Calculations on PaBiNaS4 (space group Imma, orthorhombic) with r2SCAN+rVV10 yield a mean electron mass of 6.20 m_e.
Measurements on CdSe (phase not stated) find an electron mass of 0.13 m_e (300 K, zincblende and wurtzite not distinguished). With r2SCAN+rVV10, we obtain for CdSe (space group P63mc) a mean electron mass of 0.10 m_e.
Calculations on Np3CeNa4S8 (space group R-3m, rhombohedral) with r²SCAN yield a mean electron mass of 0.55 m_e.
With r²SCAN, we obtain for ScAuO2 (space group P63/mmc, hexagonal) a mean electron mass of 0.70 m_e.
With r2SCAN+rVV10, we obtain for BaGeTe2 (space group C2/c) a mean electron mass of 0.61 m_e.
With r²SCAN, we obtain for Cs2SrCeO4 (space group P2/m) a mean electron mass of 33.00 m_e.
With r²SCAN, we obtain for ordered NaMg0.5Zn0.5F3 (space group P21/c, monoclinic) a mean electron mass of 0.55 m_e.
Calculations on FrGdO2 (space group P63/mmc) with r²SCAN yield a mean electron mass of 0.45 m_e.
With r²SCAN, we obtain for InPb2LiO6 (space group R3, rhombohedral) a mean electron mass of 0.27 m_e.
Calculations on pyrochlore Ti2Tb2O7 with r²SCAN yield a mean electron mass of 1.20 m_e.
Calculations on FeK2O4 (space group Pnma, orthorhombic) with r2SCAN+U yield a mean electron mass of 5.20 m_e.
Calculations on scheelite-type ReKO4 with r²SCAN yield a mean electron mass of 3.50 m_e.
Calculations on GaAuI2Br2 (space group P1, triclinic) with r2SCAN+rVV10 yield a mean electron mass of 0.70 m_e.
With r²SCAN, we obtain for β-LaSc3B4O12 (space group R32, rhombohedral) a mean electron mass of 5.90 m_e.
Calculations on NiF4 (space group C2/m) with r2SCAN+U+rVV10 yield a mean electron mass of 2.50 m_e.
With r2SCAN+U+rVV10, we obtain for CrCo3O8 (space group C2/m, monoclinic) a mean electron mass of 3.60 m_e.
Calculations on C2H10AlB5N2O10 (space group Pc) with r2SCAN+rVV10 yield a mean electron mass of 1.20 m_e.
Calculations on BaAl2(CO3)2(OH)4·3H2O (space group P-1, triclinic) with r2SCAN+rVV10 yield a mean electron mass of 0.70 m_e.
With r2SCAN+U+rVV10, we obtain for VGa2Br2Cl6 (space group P-3, trigonal) a mean electron mass of 12.00 m_e.
With r²SCAN, we obtain for NbCu3SeS3 (space group R3m, rhombohedral) a mean electron mass of 1.20 m_e.
With r2SCAN+U, we obtain for VK2FrO4 (space group I-42m, tetragonal) a mean electron mass of 1.90 m_e.
With r²SCAN, we obtain for CaC2-type BaC2 a mean electron mass of 0.51 m_e.
Calculations on VP2O7 (space group C2/c) with r2SCAN+U yield a mean electron mass of 7.70 m_e.
Calculations on C7H15NO10Zn (space group P-1, triclinic) with r2SCAN+rVV10 yield a mean electron mass of 3.80 m_e.